Simulation summary

Q: What does HISS give for P substituting for Sn in GeSi5C5Sn (space group Pm) (1 in 4)?
A: The density of states within about 0.4 eV of the Fermi level is 0.067 states/eV per atom.

Task: estimate the HSE06 hybrid DFT result for the point defect Cu<sub>Pd</sub> in Zn<sub>4</sub>PdY (space group F-43m) (on 1 of 4 sublattice sites).
Answer: density of states within about 0.4 eV of the Fermi level 0.416 states/eV per atom